DFT results

We ran r2SCAN meta-GGA on Ti2Ru3Sb2 (R3m) and found that its calculated VBM–CBM gap is 0.55 eV.

We ran r2SCAN meta-GGA on the (100) surface of HfSb2O5 (Pbcn) and found that its specific surface energy is 0.46 J m-2.

We ran r2SCAN meta-GGA on the (101) surface of VW4Ge3 (I4/mcm) and found that its specific surface energy is 1.82 J m-2.

When Ca₄Ga₇AlO₁₆ (P2₁, no. 4) is calculated with r2SCAN meta-GGA, the ionisation energy of a hydrogen-like donor is 61.49 meV, the hydrogenic donor radius is 10.6 Å and the static dielectric constant for point-charge screening is 11.2.

We ran r2SCAN meta-GGA on a (0001)-oriented Y₃ZrTiSn₃ surface (P6̄c2, no. 188) and found that its non-dissociative CH₄ adsorption energy with the r2SCAN functional is -0.32 eV.

We ran r2SCAN meta-GGA on W₁₈O₅₃ (P1̄, no. 2) and found that its net spin moment is 0.00 μB per atom.

When Hg₂Br₃F (C2/m, no. 12) is calculated with r2SCAN+rVV10, the bulk elastic modulus is 10 GPa.

When Cr₅C₄ (I4/m, no. 87) is calculated with r2SCAN meta-GGA, the density ρ is 5.89 g/cm³, the ΔE vs. competing phases is 37 meV atom⁻¹, the atomisation energy per atom is 5.29 eV per atom and the electronic density of states at the Fermi level N(EF) is 0.58 per eV per atom.

When LiMg₂Al₂PTe₄ (C2, no. 5) is calculated with r2SCAN meta-GGA, the V/N is 29.0 Å³/atom.

We ran r2SCAN meta-GGA on a (0001)-oriented Ta₆Au₅C₄ surface (P3̄m1, no. 164) (remark: on (0001), next to Au) and found that its DFT-r2SCAN reaction barrier for H₂O dissociation from the adsorbed molecular precursor is 1.49 eV, its dissociative adsorption barrier of gas-phase H₂O (r2SCAN) is 1.20 eV, its r²SCAN co-adsorption energy of adjacent H₂O fragments is 0.63 eV and its DFT-r2SCAN transition-state energy for bond cleavage in H₂O is 1.20 eV.

When 2H-MoS₂ (P6₃/mmc, no. 194) is calculated with r2SCAN+rVV10, the E_f is -0.99 eV per atom. Measurements on it find a formation enthalpy of -0.9539 eV/atom (molybdenite, C7, 298.15 K).

When CsKIn₂F₆ (P2₁/m, no. 11) is calculated with r2SCAN+rVV10, the bulk elastic modulus is 33 GPa.

We ran r2SCAN meta-GGA on RbHf3TiN5 (R3m) and found that its E_f is -1.66 eV per atom.

We ran r2SCAN meta-GGA on a (401)-oriented MnNi₂ surface (C2/m, no. 12) and found that its work function Φ is 4.66 eV.

When Zr₂Ti₃N₆ (C2/m, no. 12) is calculated with DFT (PBEsol), the bulk elastic modulus is 244 GPa.

We ran r2SCAN meta-GGA on Bi₂GeTeO₈ (P2/c, no. 13) and found that its V/N is 12.3 Å³/atom.

We ran r2SCAN meta-GGA on the (103) surface of Li5NiCu2Sn3 (I-4m2) (remark: on the second side of (103), nearest to Ni) and found that its dissociative adsorption barrier of gas-phase H₂ (r2SCAN) is 0.05 eV.

We ran r2SCANh on Ga₁₆Sn₇SiO₄₀ (Pmm2, no. 25) and found that its V/N is 11.6 Å³/atom.

When Mo2GeB2 (I-4m2) is calculated with r2SCAN meta-GGA, the calculated VBM–CBM gap is 0.00 eV.

When Sc2SbTe (P63/mmc) is calculated with r2SCAN+rVV10, the density ρ is 5.58 g/cm³, the ΔE vs. competing phases is -15 meV atom⁻¹, the atomisation energy per atom is 4.72 eV per atom and the electronic density of states at the Fermi level N(EF) is 0.61 per eV per atom.

When the (001) surface of CuHgSi3P5 (C2) is calculated with r2SCAN meta-GGA, the specific surface energy is 0.52 J m-2.

When Li2GeO3 (C2/m) is calculated with r2SCANh, the E_f is -2.15 eV per atom.

We ran r2SCAN+D4 on Lu₄Hf₃S₁₂ (P3̄, no. 147) and found that its net spin moment is 0.00 μB per atom.

We ran r2SCAN+rVV10 on a (101̄0)-oriented Ga₁₅PbSnSb₁₅ surface (R3m, no. 160) and found that its specific surface energy is 0.80 J m-2.

When Co4OsPt3 (P-6m2) is calculated with r2SCAN meta-GGA, the G is 121 GPa and the Young's modulus of elasticity is 314 GPa.

We ran r2SCAN+rVV10 on SeO₂ (P2₁2₁2₁, no. 19) and found that its EST(h⁺) is 0.70 eV and its single-particle level of the hole polaron measured from the VBM is 1.74 eV.

When La₃YS₆ (P2₁/m, no. 11) (start: r²SCAN) is calculated with GW (G0W0@r2SCAN), the calculated VBM–CBM gap is 1.99 eV.

When Co₂₁Zn₂C₆ (Fm3̄m, no. 225) is calculated with DFT (PBEsol), the V/N is 9.2 Å³/atom.

When a (100)-oriented BaAg₂TiS₄ surface (I222, no. 23) is calculated with r2SCAN+rVV10, the ionization energy is 5.64 eV.

When Ti₃MoC₄ (P6₃/mmc, no. 194) is calculated with r2SCAN meta-GGA, the density ρ is 5.91 g/cm³, the ΔE vs. competing phases is -1 meV atom⁻¹, the atomisation energy per atom is 7.08 eV per atom and the electronic density of states at the Fermi level N(EF) is 0.06 per eV per atom.

We ran r2SCAN meta-GGA on a (230)-oriented AgCu₃I₄ surface (Pmn2₁, no. 31) and found that its ionization energy is 5.13 eV.

When KSbTe (P2₁/m, no. 11) is calculated with r2SCAN+rVV10, the E_f is -0.66 eV per atom.